First-principles data

PBEsol on r2SCAN+rVV10 geometries gives a free-standing (001) slab of polar orthorhombic (Pca21) ZrO2 with 6 cation layers (polar axis ∥ c, HF coverage of 2 per 27 Å² cell on each face, face signs from as-cut P) (remark: not checked against measurements; the film left that phase as it relaxed, and what it became depends on the search; rough, as the bare film leaves this phase) an energy change from the bare film (per HF taken up, negative if favorable) of -2.152 eV.